Computed values

Sr2ScNbO6 (space group P21/c) by r2SCAN meta-GGA → electronic permittivity by r2SCAN 4.51
AgIn5Te8 (space group P-42m) by r2SCAN meta-GGA → electronic permittivity by r2SCAN 9.37
CaGaO(BO3) (space group Ccc2) by r2SCAN meta-GGA → electronic permittivity by r2SCAN 2.71
LaInS3 (space group Pnma) by r2SCAN meta-GGA → electronic permittivity by r2SCAN 8.03